First-principles data

InGaZnO$_{4}$ (indium gallium zinc oxide) (space group P2/m), aluminum-fluorine pair (Al$_{Ga}$–F$_{i}$), Ga and Zn ordered in rows, charge +2, spin 3/2, about C1 symmetry, nucleus: Ga with 5 O at 1.89 to 2.10 Å, 4.38 Å from the atom with the most spin by r2SCAN on HSE06 geometries => quadrupole coupling eQVzz/h of ⁶⁹Ga 10.4 MHz, net spin on the atom (in its Voronoi cell) -0.011 electrons